Calculated properties

| formula | space group | system | functional | result |
|---|---|---|---|---|
| MnScSi | P4/nmm | - | SevenNet-l3i5 (machine-learned potential) | elastic constant C44 35.06 GPa; Poisson's ratio (Hill average) 0.380 |
| AgNbHf | I4mm | - | DFT-PBEsol | density of states within about 0.2 eV of the Fermi level 0.692 states/eV per atom; mean Fermi velocity 3.973 10⁵ m/s; shear modulus (Hill average) 29.06 GPa; Young's modulus (Hill average) 81.41 GPa; elastic constant C11 214.3 GPa; elastic constant C12 76.95 GPa |
| PdSiSe3 | C2/m | -1% uniaxial strain along [100] | GW (G0W0 from r2SCAN) | calculated band gap 1.98 eV |
| Ga₃InN₃Sb | Cm | on the lattice of InAl3N3Sb | DFT (LDA) | density of states within about 0.2 eV of the Fermi level 0.373 states/eV per atom |